{"compound": "CaYIr2", "space_group": "P4/mmm", "method": "PET-OMat-S (machine-learned potential)", "formation enthalpy [eV/atom]": -0.47}
{"compound": "ordered Mg0.5Zn0.5Ti", "space_group": "P4mm", "method": "vdW-DF2", "formation enthalpy [eV/atom]": -0.07}
{"compound": "CaIrRuGe2", "space_group": "I-4m2", "method": "HSE06 hybrid DFT", "formation enthalpy [eV/atom]": -0.72}
{"compound": "NiAg7", "space_group": "Fm-3m", "method": "r2SCAN meta-GGA", "formation enthalpy [eV/atom]": 0.12}